Simulation summary

Within PET-OMAD-S (machine-learned potential), an ultrathin sheet of I4 Nb1 S2 Se2 Ta1 (+0.75% uniaxial strain in its plane, at right angles to a shortest lattice vector) is found to have a strain-induced change in total energy of 0.216 meV atom⁻¹ and a uniaxial membrane stress (negative in compression) of 0.259 N/m. Mo2 Ta1 W5 (Pm, no. 6) (-1% biaxial strain in the (010) plane) was studied in MACE-MPA-0 (machine-learned potential), where its strain-induced change in total energy equals 5.435 meV atom⁻¹ and its average in-plane stress (tensile positive) equals -5.490 GPa. NiAs-type TiTe (P63/mmc, no. 194) was studied in GGA-PBEsol (remark: doubtful), where its mean carrier speed at the Fermi energy equals 2.064 10⁵ m/s. Within GGA-PBEsol, Hf3Ge3N8 (P-6) is found to have a theoretical E_g of 1.6 eV.